Task: estimate the PBEsol result for potassium replacing rubidium in cesium rubidium aluminum chloride (Cs$_{2}$RbAlCl$_{6}$) (Fm$\bar{3}$m) (1-in-4 replacement).
Answer: calculated widest gap near the Fermi level 4.670 eV and calculated gap between filled and empty levels 4.670 eV

Task: estimate the HISS result for the (001) face of yttrium silver selenide (Y$_{2}$AgSe) (Cmcm) (8.3 Å thick film).
Answer: calculated band gap 0.00 eV

Q: What does r2SCAN give for the (010) face of scandium molybdenum boride (ScMoB$_{2}$) (Amm2) (8.1 Å thick film)?
A: The density of states within about 0.2 eV of the Fermi level is 0.620 states/eV per atom.

Task: estimate the SOGGA11 result for a neutral arsenic vacancy (7-fold site) in barium cadmium arsenide (Ba$_{2}$Cd$_{2}$As$_{3}$) (C2/m) (42-atom simulation cell, with respect to the elemental phases) (remark: doubtful: it includes the strain energy of another functional's geometry).
Answer: formation energy 2.27 eV